Computed values

CdTe (space group F-43m), interstitial hydrogen at the 30° Shockley partial with an cadmium core, Burgers vector 1/6⟨112⟩, line along ⟨110⟩, glide plane (111), core structure: glide set, unreconstructed, one defect per 18.5 Å of line | r2SCAN | H nearest-neighbour distance at the dislocation core (q = -1) 1.83 angstrom | net atomic charge of H at the dislocation core from Löwdin population analysis, charge state -1 -0.62 e | lowest-energy site to core center distance (q = -1) 0.1 angstrom | percentage excess in Voronoi volume, in the pristine core, at its preferred site in charge state -1 5.6 %